Calculated properties

[r²SCAN+rVV10 with HSE06 band edges] BiSbTe3 (space group P2/m, #10), F interstitial defect, ordered alloy, at the chemical-potential limit that minimizes the defect formation energy, μ_F = -3.34 eV referenced to the element (remark: an unsure finite-size correction; a lower state may be missing; not checked against measurements): formation energy at the VBM for charge state +1 = 1.24 eV, formation energy at the VBM for charge state -1 = 1.26 eV, formation energy with the Fermi level at midgap = 0.96 eV
[r²SCAN+rVV10 with HSE06 band edges] 1T-HfS2 (space group P-3m1), interstitial Au, in the growth that favours it most, with chemical potentials relative to the elements of 0 eV for Au (remark: not converged with the cell's size; a lower state may be missing; not checked against measurements): formation energy at the VBM for charge state +3 = -0.93 eV
[DFT-HSE06] cubic O3SrTi, Co-for-Ti substitution, using elemental reference phases for the atomic chemical potentials (remark: a hybrid suits this metal reservoir poorly; not checked against measurements): formation energy at the VBM for charge state +3 = 5.83 eV
[r²SCAN with HSE06 band edges + a polaron self-interaction correction] Al8As7Sb (space group F-43m, #216), K-for-Al substitution, ordered alloy, 16e site, 4 As neighbours at a mean 2.48 Å, most favourable growth conditions, Δμ_K = -1.19 eV and Δμ_Al = -0.47 eV relative to the elements (remark: not converged with the cell's size; not checked against measurements): formation energy at the VBM for charge state -1 = 4.64 eV, formation energy with the Fermi level at midgap = 3.81 eV
[r²SCAN+rVV10 with HSE06 band edges + a hydrogenic model with r²SCAN's band mass] B1 PbS, Ag interstitial defect, optimal growth conditions for doping, Ag at 0 eV on a chemical-potential scale where the pure element is 0 (remark: a lower state may be missing; not checked against measurements): formation energy at the VBM for charge state 0 = 1.77 eV
[DFT-HSE06] MgSe2Zn (space group P-4m2, #115), As interstitial defect, chemically ordered alloy, elemental reservoirs (Δμ_i = 0 for all species) (remark: a lower state may be missing; the guest may have taken a host atom's site; not checked against measurements): formation energy at the VBM for charge state +3 = 0.37 eV, formation energy at the VBM for charge state +2 = 0.91 eV
[r²SCAN with HSE06 band edges] MgSe4Zn3 (space group P-43m, #215), F-for-Se substitution, atomically ordered alloy, growth limit most favourable to defect formation, fluorine and selenium chemical potentials of -5.14 and -1.7 eV, respectively, measured from the elements (remark: not checked against measurements): formation energy at the VBM for charge state +1 = 0.28 eV, formation energy at the VBM for charge state -1 = 4.71 eV, formation energy with the Fermi level at midgap = 1.60 eV
[r²SCAN+rVV10 with HSE06 band edges + a polaron self-interaction correction] Mg3CdTe4 (space group P-43m), Na on Cd's site, an ordered alloy, in the growth that favours it most, with chemical potentials relative to the elements of -1.67 eV for Na and -0.94 eV for Cd (remark: not converged with the cell's size; not checked against measurements): formation energy at the VBM for charge state 0 = 1.25 eV
[r²SCAN with HSE06 band edges] rhombohedral YOF (space group R-3m), Be on Y's site, in the growth that favours it most, with chemical potentials relative to the elements of -4.85 eV for Be and -8.27 eV for Y (remark: not checked against measurements): formation energy at the VBM for charge state +3 = 0.39 eV, formation energy at the VBM for charge state +2 = 1.49 eV, formation energy at the VBM for charge state +1 = 2.36 eV, formation energy at the VBM for charge state 0 = 3.95 eV, formation energy at the VBM for charge state -1 = 5.25 eV, formation energy with the Fermi level at midgap = 1.93 eV
[r²SCAN with HSE06 band edges] GaAl3P4 (space group P-43m), interstitial Pd, an ordered alloy, in the growth that favours it most, with chemical potentials relative to the elements of -0.74 eV for Pd (remark: a lower state may be missing; the defect may not keep this charge in a larger cell; an unsure finite-size correction; not checked against measurements): formation energy at the VBM for charge state +3 = 2.00 eV
[DFT-HSE06] cubic La2O3 (space group Ia-3), B on O's site, with the pure elements as reservoirs (remark: not checked against measurements): formation energy at the VBM for charge state +4 = -6.82 eV, formation energy at the VBM for charge state +2 = 0.04 eV, formation energy at the VBM for charge state +1 = 4.14 eV, formation energy at the VBM for charge state 0 = 8.26 eV, formation energy at the VBM for charge state -1 = 12.45 eV, formation energy at the VBM for charge state -2 = 17.18 eV
[r²SCAN with HSE06 band edges] HfO4Zr (space group P-1, #2), Sc-for-Hf substitution, atomically ordered alloy, growth limit most favourable to defect formation, scandium and hafnium chemical potentials of -8.01 and -9.21 eV, respectively, measured from the elements (remark: not checked against measurements): formation energy at the VBM for charge state +1 = 0.93 eV, formation energy at the VBM for charge state -1 = 2.50 eV, formation energy with the Fermi level at midgap = -0.19 eV
[r²SCAN with HSE06 band edges + a hydrogenic model with r²SCAN's band mass] SeZn, Gd-for-Zn substitution, μ_Gd − μ_Gd(elemental) = 0 eV, μ_Zn − μ_Zn(elemental) = 0 eV (remark: the guest's 4f shell is frozen; not checked against measurements): formation energy at the VBM for charge state 0 = -0.58 eV
[r²SCAN+rVV10 with HSE06 band edges] 2H-MoTe2 (space group P63/mmc), interstitial Ti, in the growth that favours it most, with chemical potentials relative to the elements of -1.79 eV for Ti (remark: a lower state may be missing; not checked against measurements): formation energy at the VBM for charge state +4 = 2.19 eV, formation energy at the VBM for charge state +3 = 1.88 eV, formation energy at the VBM for charge state +2 = 1.78 eV, formation energy at the VBM for charge state +1 = 2.55 eV, formation energy at the VBM for charge state 0 = 2.43 eV, formation energy at the VBM for charge state -1 = 3.41 eV
[r²SCAN with HSE06 band edges] Aurivillius-phase SrBi2Ta2O9 (space group Cmc21), interstitial B, in the growth that favours it most, with chemical potentials relative to the elements of -3.26 eV for B (remark: a lower state may be missing; not checked against measurements): formation energy at the VBM for charge state +3 = -6.59 eV, formation energy at the VBM for charge state +1 = 0.51 eV, formation energy with the Fermi level at midgap = -0.94 eV
[r²SCAN with HSE06 band edges] MgZnO2 (space group Pmc21), B on Mg's site, an ordered alloy, in the growth that favours it most, with chemical potentials relative to the elements of -2.01 eV for B and -2.66 eV for Mg (remark: the host itself is unstable; the chemical potentials are unsure; not checked against measurements): formation energy at the VBM for charge state +1 = -1.89 eV, formation energy with the Fermi level at midgap = 0.04 eV
[r²SCAN with HSE06 band edges + a polaron self-interaction correction] O4SnZn2 (space group P4_122, #91), B-for-Sn substitution, dopant-favourable growth limit, (Δμ_B, Δμ_Sn) = (-5, -3.41) eV with respect to the elements (remark: not checked against measurements): formation energy at the VBM for charge state 0 = 3.00 eV
[r²SCAN+rVV10 with HSE06 band edges] AlGaSb2 (space group P-4m2, #115), vanadium-for-Al substitution, atomically ordered alloy, growth limit most favourable to defect formation, vanadium and aluminum chemical potentials of -0.36 and -0.36 eV, respectively, measured from the elements (remark: a lower state may be missing; not checked against measurements): formation energy at the VBM for charge state +2 = 2.22 eV
[r²SCAN with HSE06 band edges] zinc-blende SZn, C interstitial defect, optimal growth conditions for doping, C at 0 eV on a chemical-potential scale where the pure element is 0 (remark: a lower state may be missing; not checked against measurements): formation energy at the VBM for charge state +2 = 3.51 eV, formation energy at the VBM for charge state +1 = 4.05 eV, formation energy at the VBM for charge state 0 = 5.43 eV, formation energy at the VBM for charge state -1 = 8.05 eV, formation energy at the VBM for charge state -2 = 11.11 eV, formation energy with the Fermi level at midgap = 5.43 eV
[r²SCAN with HSE06 band edges] Al3N4Y (space group Cm, #8), Rh-for-Y substitution, atomically ordered alloy, growth limit most favourable to defect formation, rhodium and yttrium chemical potentials of -0.1 and -2.89 eV, respectively, measured from the elements (remark: the host itself is unstable; the chemical potentials are unsure; not checked against measurements): formation energy at the VBM for charge state +2 = -0.92 eV, formation energy at the VBM for charge state +1 = 0.08 eV, formation energy at the VBM for charge state 0 = 1.97 eV, formation energy at the VBM for charge state -1 = 4.56 eV, formation energy at the VBM for charge state -2 = 8.02 eV, formation energy with the Fermi level at midgap = 1.93 eV
[r²SCAN with HSE06 band edges] α-Ga2O3, Pt interstitial defect, optimal growth conditions for doping, Pt at 0 eV on a chemical-potential scale where the pure element is 0 (remark: a lower state may be missing; not checked against measurements): formation energy at the VBM for charge state +2 = 1.02 eV, formation energy at the VBM for charge state +1 = 4.57 eV, formation energy at the VBM for charge state 0 = 7.66 eV, formation energy at the VBM for charge state -1 = 12.77 eV, formation energy at the VBM for charge state -2 = 17.43 eV
[r²SCAN with HSE06 band edges] B-O5Ta2, B-for-O substitution, occupying the 8f lattice site, whose first shell has 2 tantalum atoms at 1.92 Å on average, under growth best suited to forming it, with element-referenced chemical potentials of -0.82 eV (boron) and -3.95 eV (oxygen) (remark: not checked against measurements): formation energy at the VBM for charge state -2 = 12.71 eV, formation energy at the VBM for charge state -3 = 17.37 eV
[r²SCAN with HSE06 band edges] InAlP2 (space group P-4m2), Cr on In's site, in the growth that favours it most, with chemical potentials relative to the elements of -0.4 eV for Cr and 0 eV for In (remark: not checked against measurements): formation energy at the VBM for charge state +1 = 0.99 eV, formation energy at the VBM for charge state 0 = 1.49 eV, formation energy at the VBM for charge state -1 = 2.76 eV, formation energy at the VBM for charge state -2 = 4.86 eV, formation energy with the Fermi level at midgap = 1.49 eV
[r²SCAN with HSE06 band edges + a polaron self-interaction correction] Al7InN8 (space group Cm, #8), Ba-for-In substitution, ordered alloy, Ba and In chemical potentials of -2.6 and 0 eV, respectively, referenced to the pure elements (remark: not converged with the cell's size; not checked against measurements): formation energy at the VBM for charge state 0 = 6.83 eV